Computed values

orthorhombic SnCu$_2$GeO$_6$ (space group Pmm2, #25) by PBEsol+SOC (remark: not the ground state; doubtful: it includes the strain energy of another functional's geometry) → energy of mixing ΔE$_{mix}$ (reference states: CuGeO$_3$ and CuSnO$_3$, both in space group Pmma) 42.29 meV atom⁻¹